crystal  space group  system  method  density of states within about 0.4 eV of the Fermi level [states/eV per atom]
hexagonal intermetallic YRh3Sn2  P6mm  neutral rhodium-on-tin antisite (Rh_Sn), 36-atom cell  DFT-PBEsol  0.533